Calculated properties

r2SCAN predicts that zinc on a ruthenium site at a coherent twin boundary (CTB) on (10-12) in Ru (ruthenium metal) [P63/mmc] (remark: not checked against measurements; the reference site may not be converged) has a segregation energy E_seg at the fault-plane site with the smaller atomic volume, negative if segregation is favourable of -0.447 eV.